DFT results

Q: What does HSE06-D3(BJ)//r²SCAN+rVV10 give for the etch step (*O)SiF3 + NH3(g) → *OH + SiF3(NH2)(g) (NH3 breaking the last Si-O back bond; once the site has reacted with 2 HF) on hydroxylated α-cristobalite SiO₂(101) (4.9 OH/nm², single silanols) (simulation cell of 1.63 nm²) (remark: r2SCAN+rVV10 missed its lab check on barriers; a higher saddle may lie on the way; a lower path may exist)?
A: The forward barrier from the adsorbed state is 1.56 eV, the TS energy relative to isolated reactants is 0.70 eV, the activation energy of the reverse reaction starting from the adsorbed products is 0.76 eV and the largest forward energy span between any two states of the reaction profile, including desorption is 1.56 eV.

Task: estimate the r²SCAN+rVV10 result for the reaction PH3(g) → PH2* + H* (dissociative adsorption) at the two atoms of the upper terrace's last dimer (bare Si and bare Si) on clean Si(001)-2×1 with rebonded SB steps (4.73 nm² cell) (remark: this method missed its lab check on barriers; a bare dimer is flat rather than buckled in some state; the steps were kept buckled, though a level form with spins is lower in some methods).
Answer: Ea (relative to the adsorbed state) 0.85 eV and ETS relative to separated reactants -0.43 eV